First-principles data

* Cu2HgSe2SnTe2 (space group C2): HSE enthalpy of formation -0.33 eV per atom
* AgIr2Sc3 (space group Cmmm): MACE-MPA-0 (machine-learned potential) enthalpy of formation -0.78 eV per atom
* Au3Cu5 (space group Cmmm): MS1 enthalpy of formation -0.08 eV per atom
* CsLaTe2 (space group R3m): rVV10 (remark: doubtful: it includes the strain energy of another functional's geometry) enthalpy of formation -1.48 eV per atom
* NbV2Zn3 (space group C2/m): HSE enthalpy of formation -0.03 eV per atom
* Br2Cl2Cs2F2Se (space group Fmmm): r2SCAN+D3(BJ)-ATM enthalpy of formation -1.68 eV per atom
* As6Ba3N8O6 (space group P-3): SevenNet-0 (machine-learned potential) enthalpy of formation -0.83 eV per atom
* MgPdPt4Sb (space group P4/mmm): r2SCAN+SOC enthalpy of formation -0.49 eV per atom